Calculations on Cu3 Ga1 In2 Se6 (space group C2) with r2SCAN yield a volume per atom of 23.6 Å³/atom. With HSE06, with r2SCAN's spin-orbit correction, we obtain for CdZn5Se3S3 (space group Pmc21) a calculated photodiode Eg of 2.47 eV. Calculations on Ag1 Al3 Sb2 Te2 (space group P-4m2) (carriers: holes) with PBEsol, with HSE06's band energies yield a μp along the axis of maximum hole mobility, from full matrix elements of 460 cm2/V·s, a μh ⊥ c (tetragonal, trigonal or hexagonal) of 460 cm2/V·s, a c-axis hole mobility (tetragonal, trigonal or hexagonal crystal) of 300 cm2/V·s, a μ(m*_DOS/m0)^(3/2) for holes of 90 cm2/V·s, a momentum relaxation time τm for holes of 110 fs and a thermopower magnitude at a hole density of 10¹⁸ cm⁻³ from the same model of 340 μV K⁻¹. With r2SCAN, we obtain for a (011) slab of Be1 P2 Si1 (space group Pna21) a surface energy of 1.24 J m⁻². With r2SCAN+rVV10, we obtain for Cs1 F14 N1 O2 W2 (space group P-1) a Young's modulus of 21 GPa. Calculations on LuTaV2O6 (space group R3) with r2SCAN+U yield a volume per atom of 11.8 Å³/atom. Calculations on RbTlIn2Se4 (space group P4/nbm) with r2SCAN+rVV10 yield a bulk modulus K of 29 GPa. With MPB, on r2SCAN with the gap of HSE06, we obtain for Li1 O6 Ta1 Y2 (space group P21/c) a shortest wavelength with anomalous dispersion in a waveguide of 564 nm. With r2SCAN, we obtain for a (111) slab of Li1 N6 Ta1 Zr3 (space group C2) a surface energy of 1.39 J m⁻². With r2SCAN, from the optical spectrum, we obtain for Ag2 Pd3 Sr1 (space group P6/mmm) a plasma frequency ωp of the free electrons of 4.36 eV. Calculations on Cu1 Ga1 Hg1 Te4 Zn1 (space group I-4) (temperature: 900, bands: hse06, carriers: holes, doping: 19) with r2SCAN's bands fitted to HSE06's (with spin-orbit coupling) yield a band-gap energy of the bands employed, from HSE06 with spin-orbit coupling (SOC) of 0.92 eV. With Boltzmann equation in the hybrid HSE06, we obtain for Au1 K1 O2 (space group Pmmm) (temperature: 300) an average κL at 300 K (HSE06, BTE) of 9.88 W/m·K, a lattice thermal conductivity along the least conductive direction at 300 K (BTE, HSE06) of 1.54 W/m·K, a κph anisotropy ratio (max/min, 300 K, HSE06-BTE) of 17.07, a phonon ⟨Γ/ω⟩ at 300 K (HSE06, BTE) of 3.35 % and a fractional contribution of the wave-like channel to κph at T = 300 K (BTE, HSE06 force constants) of 1.98 %.